Calculated properties

Ti4AuC2Bi (P-6m2, no. 187); r2SCAN; first-neighbor distance r(Ti–C): 2.14 Å; first-neighbor distance r(Ti–Au): 2.86 Å; first-neighbor distance r(Ti–Bi): 3.00 Å
AlVB (Cmcm, no. 63); r2SCAN; average Bader volume of V: 10.2 Å^3; average Bader volume of Al: 12.1 Å^3; average Bader volume of B: 10.3 Å^3
C15H10ClNO (P-1, no. 2); r2SCAN+rVV10; ΔEf: 0.0 eV/atom
H3SI (R3m); HSE06; calculated minimum vertical gap between the valence and conduction bands: 4.79 eV; calculated band-gap energy (incl. SOC): 4.42 eV; calculated min. direct gap (incl. SOC): 4.62 eV
TaK3Po2Se2 (Fmm2, no. 42); r2SCAN+rVV10; DOS-weighted average of E − E_VBM over occupied Se 4p states: -2.12 eV
SnFeCl4 (P21/c, no. 14); r2SCAN+U+rVV10; atomic volume: 25 Å³ per atom
AuK4RbP2 (P63/mmc, no. 194); r2SCAN+rVV10 shifted to the HSE06 gap; ordinary-ray index of refraction at a wavelength of 589 nm: 2.57; c-axis refractive index at 589 nm: 3.97
Hf3Sc4O12 (P1, no. 1); r2SCAN; electron effective mass: 4.50 m_0
ScInO3 (R-3); r2SCAN shifted to the HSE06 gap; refractive index n (λ → ∞): 1.99; clamped-ion dielectric permittivity ε(∞): 3.98; index of refraction at 589 nm: 2.03; static electronic birefringence: 0.054; double refraction for 589 nm light: 0.057; reciprocal dispersive power: 36
TaMnSr2O6 (I4/mmm, no. 139); r2SCAN+U; separation of the two highest valence bands in the VBM spin channel: 1.64 eV
PtVTi2C (P4/mmm, no. 123); r2SCAN; free-carrier plasma frequency: 3.48 eV; rms electron group velocity at EF: 3.56 ×10⁵ m/s; ρ0λ product: 15.9 ×10⁻¹⁶ Ω m²; smallest principal plasma frequency: 2.78 eV; maximum plasma frequency: 4.57 eV; best-axis ρλ: 9.74 ×10⁻¹⁶ Ω m²
Hf2MoZn (P4/mmm); r2SCAN; CIELAB lightness L*: 75; CIE 1976 a* coordinate: 1; CIELAB b*: -4; C* (CIELAB color): 4
GdLiCs2I6 (Fm-3m, no. 225); r2SCAN+rVV10 shifted to the HSE06 gap; optical absorption edge at 10 μm⁻¹ (direct transitions only): 4.84 eV; absorption coefficient at 589 nm from direct transitions: 0.00 per μm; maximum theoretical PV efficiency for a 0.5-micrometer-thick absorber (direct absorption only): 0.2 %
BiSnPd6 (P4/mmm, no. 123); r2SCAN; free-carrier plasma frequency: 3.51 eV; rms electron group velocity at EF: 4.51 ×10⁵ m/s; ρ0λ product: 19.3 ×10⁻¹⁶ Ω m²; smallest principal plasma frequency: 3.35 eV; maximum plasma frequency: 3.58 eV; best-axis ρλ: 18.1 ×10⁻¹⁶ Ω m²
Sn3CuBa3 (C2/m, no. 12), 119Sn Mössbauer resonance; r2SCAN; site-averaged isomer shift δIS (CaSnO3 or SnO2 reference): 2.00 mm/s
SnCaSb (Cmcm, no. 63); r2SCAN+rVV10; CIELAB lightness L*: 85; CIE 1976 a* coordinate: 1; CIELAB b*: 1; C* (CIELAB color): 1